cyclo[CCCH2CHCHCHCHCH] adsorbed on Cu(111) was studied in rev-vdW-DF2, where its nearest-neighbour C_ads–Cu_surf distance equals 2.04 angstrom and its longest carbon-carbon bond length in the adsorbate equals 1.54 angstrom.